DFT results

Crystal  Symmetry  Case  Functional  Result
rock-salt ThAs  -  -  r2SCAN meta-GGA  ΔEf -1.6 eV/atom
La4Ga6O15  Ima2, #46  -  r2SCAN meta-GGA  crystal density 5.94 g/cc; decomposition energy (negative if stable) 12 meV per atom; atomisation energy per atom 5.79 eV/atom
Y3Pd4Ga7  C2/m, #12  no spin  r²SCAN+rVV10  volume per atom 18 Å³/atom
CaPt  Cmcm, #63  -  r2SCAN meta-GGA  crystal density 8.56 g/cc; atomisation energy per atom 4.82 eV/atom; total DOS at the Fermi energy 0.132 per eV per atom